First-principles data

CeSc3Al4 (R-3m) by r²SCAN → maximum local moment m_max 0.82 Bohr magnetons, saturation magnetization 0.00 T, unsigned degree of spin polarisation at E_F 0.0 %, ferromagnetic stabilization energy relative to the lowest competing magnetic order -7 meV per magnetic atom